Formula & Space group & Theory & Result \\
\hline
Ag$_2$ZnIn$_2$S$_5$ & Cm & Boltzmann equation in r2SCAN & r2SCAN coherence fraction κ$_C$/(κ$_P$ + κ$_C$) at room temperature 8.40 %; highest-to-lowest directional ratio of lattice thermal conductivity κ$_l$ at room temperature obtained by solving the BTE with r2SCAN force constants 1.90; smallest eigenvalue of the κ$_L$ tensor at room temperature (r2SCAN-BTE) 0.99 W/m·K; mode-averaged phonon linewidth normalized by frequency at room temperature with the r2SCAN meta-GGA 2.9 %; κ$_l$,avg (300 K, phonon BTE, r2SCAN) 1.38 W/m·K \\
Mn3PdS6 & R-3 & Boltzmann equation in r2SCAN & r2SCAN coherence fraction κ$_C$/(κ$_P$ + κ$_C$) at room temperature 10 %; mode-averaged phonon linewidth normalized by frequency at room temperature with the r2SCAN meta-GGA 2.5 % \\